{"compound": "SnPb5Si2", "space_group": "P3m1", "system": "at 6 GPa", "method": "PBE", "lattice constant a [Å]": 4.420, "lattice constant c [Å]": 14.97, "density [g/cm³]": 7.938, "mean distance to the nearest neighbour [Å]": 2.648, "shortest distance from Pb to its first shell of neighbours [Å]": 2.668, "longest distance from Pb to its first shell of neighbours [Å]": 2.923}
{"compound": "Co2Ni2SiGe", "space_group": "P-6m2, No. 187", "system": "8 GPa", "method": "PBE", "lattice constant a [Å]": 3.920, "lattice constant c [Å]": 4.916, "density [g/cm³]": 8.529, "mean distance to the nearest neighbour [Å]": 2.315, "shortest distance from Co to its first shell of neighbours [Å]": 2.263, "longest distance from Co to its first shell of neighbours [Å]": 2.585}
{"compound": "Pt2Pd2GeSi3", "space_group": "Pm, No. 6", "system": "(001) biaxial strain, ε = -3%", "method": "LDA", "lattice constant a [Å]": 5.399, "lattice constant b [Å]": 3.452, "lattice constant c [Å]": 6.181, "density [g/cm³]": 10.95, "mean distance to the nearest neighbour [Å]": 2.402, "shortest distance from Ge to its first shell of neighbours [Å]": 2.475}
{"compound": "ScSr2TaO6", "space_group": "Pmm2, No. 25", "system": "+1.5% axial strain in the [100] direction", "method": "PBE", "lattice constant a [Å]": 4.128, "lattice constant b [Å]": 8.204, "lattice constant c [Å]": 4.060, "density [g/cm³]": 6.003, "mean distance to the nearest neighbour [Å]": 2.143, "shortest distance from Ta to its first shell of neighbours [Å]": 1.954}
{"compound": "MnRuP", "space_group": "Pnma, No. 62", "method": "PBE", "lattice constant a [Å]": 6.078, "lattice constant b [Å]": 3.738, "lattice constant c [Å]": 7.026}
{"compound": "LiLaNb2O7", "space_group": "I-4m2", "method": "PBEsol", "lattice constant a [Å]": 3.861, "lattice constant c [Å]": 19.69, "density [g/cm³]": 5.019, "mean distance to the nearest neighbour [Å]": 2.006}
{"compound": "α-MoB2", "space_group": "P6/mmm, No. 191", "method": "PBEsol", "lattice constant a [Å]": 3.017, "lattice constant c [Å]": 3.278, "density [g/cm³]": 7.556, "mean distance to the nearest neighbour [Å]": 1.958, "experimental value": "a = 3.05 Å (AlB2 (C32) type, boron-deficient, near 70 at.% B, X-ray diffraction), density = 7.8 g/cm³ (hexagonal)"}
{"compound": "TaW3S8", "space_group": "Pmm2, No. 25", "system": "(010) biaxial strain, ε = -1%", "method": "r2SCAN+D3(BJ)", "lattice constant a [Å]": 3.178, "lattice constant b [Å]": 12.30, "lattice constant c [Å]": 5.510, "density [g/cm³]": 7.623, "mean distance to the nearest neighbour [Å]": 2.407, "shortest distance from S to its first shell of neighbours [Å]": 2.402}